Calculated properties

r²SCAN predicts that La3AgIn2Se8 (Cmc21) has a heat of formation of -1.52 eV atom⁻¹.

r2SCAN+U gives Rb4PbTiO6 (Amm2) a heat of formation of -1.99 eV atom⁻¹.

r2SCAN+rVV10 gives 1T-VSe2 (P-3m1) a heat of formation of -0.84 eV atom⁻¹.

r²SCAN gives Cs2SrO2 (Pbcn) a heat of formation of -1.77 eV atom⁻¹.

As measured, CaSe (Fm-3m) has a formation enthalpy of -1.89 eV/atom (cubic). HSE06+D3 predicts that rock-salt CaSe (Fm-3m) has a heat of formation of -2.34 eV atom⁻¹.

r²SCAN predicts that AlBP2 (I-42d) has a heat of formation of -0.44 eV atom⁻¹.

r2SCAN+U predicts that HfW3O8 (P3m1) has a heat of formation of -2.39 eV atom⁻¹.

r²SCAN predicts that ZnGeTeO6 (P321) has a heat of formation of -1.40 eV atom⁻¹.

r²SCAN predicts that Mg2Hf3N4 (R-3m) has a heat of formation of -1.52 eV atom⁻¹.

HSE06+D3 gives chalcopyrite MgSnAs2 a heat of formation of -0.35 eV atom⁻¹.

r²SCAN gives Cs2TlCuTiTe4 (P212121) a heat of formation of -0.89 eV atom⁻¹.

As measured, NdAlO3 (perovskite, R-3c) has a formation enthalpy of -1794.1 kJ/mol (298 K). r²SCAN gives cubic perovskite NdAlO3 a heat of formation of -3.58 eV atom⁻¹.

r²SCAN predicts that BaOs2B2 (I4/mmm) has a heat of formation of -0.26 eV atom⁻¹.

r²SCAN gives LiNb13O33 (C2/m) a heat of formation of -2.86 eV atom⁻¹.

r²SCAN predicts that Ta3NbC4 (Cmmm) has a heat of formation of -0.68 eV atom⁻¹.

r²SCAN predicts that Y3Si6N11 (P4bm) has a heat of formation of -1.53 eV atom⁻¹.